{"formula": "H/Ru(0001) (1 ML, fcc hollow)", "case": "O atom (in a molecule with no bond to the surface; bonded to C) of intact adsorbed benzaldehyde, surface coverage 0.99 nm⁻²", "xc": "r2SCAN on r2SCAN+rVV10 geometries", "remark": "a charge-transfer final state, so the main line may lie higher", "atoms-in-molecules (AIM) charge on O with the core vacancy present and its charge counted [e]": -0.72, "number of electrons gained by the adsorbate on core-hole formation from Bader analysis, which overestimates the charge transfer": 0.74}
{"formula": "bilayer of GaSe-type GaInS2 (S-In-Ga-S from the bottom) on GaSe-type GaInS2 (S-Ga-In-S from the bottom) midway between AbbA BccB and AbbA CaaC stacking", "case": "stacking sequence read from the bottom up, capital letters denote anions", "xc": "r2SCAN+rVV10", "remark": "not checked against measurements", "energy referenced to the AbbA BccB configuration [meV per unit cell]": 14.37, "distance from the top atomic plane of the lower layer to the bottom atomic plane of the upper layer [angstrom]": 3.205}